DFT results

F-43m BeS(111)A on R-3 CrI3(0001), fit 2
functional: r2SCAN+rVV10
work of separation per unit area: 0.279 J m-2
minimum distance across the interface d_min: 3.56 Å
interface dipole: 0.194 eV

trigonal SiTe₂(011̄1)/cubic PbS(100) interface
functional: r2SCAN+rVV10 with HSE06 band edges
remark: this method failed a lab check: a barrier's change between two metals on one substrate
E_F − E_v at the interface: -0.164 eV

tetragonal ZnSb₂O₆(100) covered by cubic Ta(100)
functional: r2SCAN+rVV10
remark: this method failed a lab check: work of separation
work of separation per unit area: 4.42 J m-2

Pm-3m Ti3AlN(100) on Pm-3m Ti3AlC(100)
functional: r2SCAN+rVV10
work of separation per unit area: 4.71 J m-2
minimum distance across the interface d_min: 2.07 Å
ΔΦ (Ti₃AlN relative to Ti₃AlC): -0.541 eV

monoclinic As₂Te₃(001) covered by rhombohedral PrAlO₃(011̄2)
functional: r2SCAN+rVV10
minimum distance across the interface d_min: 1.72 Å

monoclinic TaON(100) covered by tetragonal Ba₂OTe(001)
functional: r2SCAN+rVV10
work of separation per unit area: 0.752 J m-2
minimum distance across the interface d_min: 2.70 Å
interface dipole: -1.32 eV

MgI₂/antimonene bilayer
functional: HSE06 with r2SCAN's spin-orbit shift
theoretical band gap of antimonene: 1.47 eV
theoretical band gap of MgI₂: 4.25 eV

orthorhombic BiVO₄(001) covered by hexagonal Mo₂GaC(0001)
functional: r2SCAN+rVV10
remark: this method failed a lab check: work of separation
work of separation per unit area: 2.45 J m-2